{"compound": "TiTa2Ru4Al", "space_group": "R-3m", "method": "HISS", "density of states within about 0.2 eV of the Fermi level [states/eV per atom]": 0.197}
{"compound": "Ag7Cu2", "space_group": "P-3m1", "method": "HSE06", "remark": "doubtful: it includes the strain energy of another functional's geometry", "energy of formation [eV/atom]": 0.05}
{"compound": "Cs3 Sb1 Te3", "space_group": "R3m, rhombohedral", "system": "lead substitutional on antimony (PbSb), site fraction 1/4", "method": "r2SCAN", "net spin moment of the cell [μB]": 1, "largest spin moment on one atom [μB]": 0.148}
{"compound": "Br2 Cl4 Cs2 Ir1 (100)", "space_group": "I4/mmm, tetragonal", "system": "t_film = 3.7 Å", "method": "r2SCAN", "electron affinity [eV]": 5.82}
{"compound": "Bi1 Br6 Hg1 Rb1 (11-20)", "space_group": "P312, trigonal", "system": "t_film = 3.7 Å", "method": "mBEEF", "electron affinity [eV]": 3.77}
{"compound": "Sc3 Si1 Sn4", "space_group": "P-6, hexagonal", "method": "PBEsol", "volume [Å³/atom]": 22.2}
{"compound": "Co2 O7 V2 (010)", "space_group": "C2/m, monoclinic", "system": "t_film = 12.7 Å", "method": "PBEsol", "net moment [μB/atom]": 0.55}
{"compound": "BaAg2F8", "space_group": "I422", "system": "neutral O interstitial, 33-atom cell", "method": "r2SCAN", "computed widest gap near the Fermi level [eV]": 1.516, "computed gap between filled and empty levels [eV]": 1.516}
{"compound": "C54 TiSi2", "space_group": "Fddd", "system": "In substituting for Si, 1 in 24", "method": "PBEsol", "density of states within about 0.4 eV of the Fermi level [states/eV per atom]": 0.398}
{"compound": "Ta5NbC6", "space_group": "P-3m1", "system": "neutral Ta vacancy (site 2 of 3), 48-atom cell, from the pure elements", "method": "r2SCAN", "remark": "doubtful", "defect formation energy [eV]": 3.98}
{"compound": "SrTiSn3", "space_group": "P63/mmc", "method": "PBEsol", "volume [Å³/atom]": 25.7}
{"compound": "Au1 In2 Sc3", "space_group": "P4/mmm, tetragonal", "system": "gallium substitutional on indium (GaIn), site fraction 1/8", "method": "HSE03", "density of states within about 0.4 eV of the Fermi level [states/eV per atom]": 0.597}
{"compound": "Gd1 O2 (010)", "space_group": "C2/m, monoclinic", "system": "t_film = 5.8 Å", "method": "PBEsol", "electron affinity [eV]": 1.94}
{"compound": "KCrC4H4O10", "space_group": "C2/m, monoclinic", "system": "neutral oxygen vacancy defect (VO) (site 1 of 3), cell size N_atoms = 40", "method": "PBEsol+DMFT", "largest lasting moment of a d shell in the paramagnet [μB]": 2.957, "largest instantaneous moment of a d shell [μB]": 3.094}
{"compound": "As3 Ga4 In2 Sb3 (10-10)", "space_group": "P31m, trigonal", "system": "t_film = 12.7 Å", "method": "HISS+SOC", "electron affinity [eV]": 3.78}
{"compound": "Al3 Zr2 (100)", "space_group": "Fdd2, orthorhombic", "system": "t_film = 4.8 Å", "method": "PBEsol", "density of states within about 0.2 eV of the Fermi level [states/eV per atom]": 0.952}